Ni$_{6}$Co$_{2}$YLaB$_{2}$ (P6/mmm) was studied in r2SCAN, where its total magnetic moment per atom equals 0.0 μB per atom. Within r2SCAN, calcium ferrite-type MgAl2O4 (Pnma) is found to have a computed minimum vertical gap between the valence and conduction bands of 6.24 eV. Within r2SCAN, Bi$_{3}$RhCa$_{3}$ (R$\bar{3}$m) is found to have a volume per atom of 30 Å³/atom. Within r2SCAN, AlZrMoS5 (Cm) is found to have a total magnetic moment per atom of 0.0 μB per atom. Within r2SCAN, Zr$_{3}$O$_{2}$ (R$\bar{3}$m) is found to have a volume per atom of 14 Å³/atom. ScCu$_{2}$O$_{4}$ (I4$_{1}$/a) was studied in r2SCAN, where its computed minimum vertical gap between the valence and conduction bands equals 0.40 eV. Within r²SCAN+rVV10, Sn$_{7}$GaAg (P$\bar{4}$3m) is found to have a volume per atom of 30 Å³/atom. Within r2SCAN, SnAuMnNbSi (P2$_{1}$/m) is found to have a mass per unit volume of 9.08 g cm⁻³, an E$_{compound}$ − E$_{competing}$ phases of 76 meV/atom, a cohesive energy (E$_{coh}$) of 4.54 eV/atom and a density of states at the Fermi level of 0.40 per eV per atom. Within r²SCAN+rVV10, SiSb4 (R-3m) is found to have a mass per unit volume of 6.50 g cm⁻³, an E$_{compound}$ − E$_{competing}$ phases of 224 meV/atom, a cohesive energy (E$_{coh}$) of 2.98 eV/atom and a density of states at the Fermi level of 0.45 per eV per atom. TiCa$_{2}$Se$_{4}$ (Cm) was studied in r2SCAN, where its total magnetic moment per atom equals 0.0 μB per atom. GaYBa$_{2}$Te$_{5}$ (Cmc2$_{1}$) was studied in r2SCAN, where its total magnetic moment per atom equals 0.0 μB per atom. Mg$_{2}$LiSi$_{4}$N$_{7}$ (P2$_{1}$) was studied in HSE06, where its volume per atom equals 10 Å³/atom. AgTaS3 (Cmcm) was studied in r²SCAN+rVV10, where its ΔE$_{f}$ equals -0.8 eV/atom. CoBeS$_{2}$ (R3m) was studied in r2SCAN, where its volume per atom equals 16 Å³/atom. Cu3O4 (I41/a) was studied in r2SCAN, where its shear modulus μ equals 52 GPa and its Young's modulus E equals 139 GPa. yttrium scandate (Ibca) was studied in r²SCAN+rVV10, where its ΔE$_{f}$ equals -3.9 eV/atom. Within r²SCAN+rVV10, SnGa$_{2}$O$_{3}$ (P2/m) is found to have a mass per unit volume of 5.86 g cm⁻³, an E$_{compound}$ − E$_{competing}$ phases of 215 meV/atom, a cohesive energy (E$_{coh}$) of 4.59 eV/atom and a density of states at the Fermi level of 0.12 per eV per atom. RhMo2Te4 (P1) was studied in HSE06+D3, where its computed minimum vertical gap between the valence and conduction bands equals 0.35 eV and its mass per unit volume equals 8.27 g cm⁻³. Within r2SCAN, an Al$_{4}$Cr$_{4}$V$_{3}$Nb(0001) slab (P$\bar{3}$m1) is found to have a surface formation energy of 2.2 J m⁻². Within r²SCAN+rVV10, V2Au3P3 (C2/m) is found to have a volume per atom of 15 Å³/atom. Within r²SCAN+rVV10, Te$_{2}$O$_{4}$I (P$\bar{1}$) is found to have a mass per unit volume of 4.65 g cm⁻³, an E$_{compound}$ − E$_{competing}$ phases of 51 meV/atom and a cohesive energy (E$_{coh}$) of 3.46 eV/atom. RhVS4 (P1) was studied in r²SCAN+rVV10, where its volume per atom equals 17 Å³/atom. Within r²SCAN+rVV10, Ta$_{2}$Os$_{2}$Mg$_{3}$K$_{7}$O$_{12}$F$_{9}$ (P4/nmm) is found to have an E$_{compound}$ − E$_{competing}$ phases of 14 meV/atom. In$_{3}$CuO$_{6}$ (Ia$\bar{3}$) was studied in r2SCAN, where its ΔE$_{f}$ equals -1.5 eV/atom.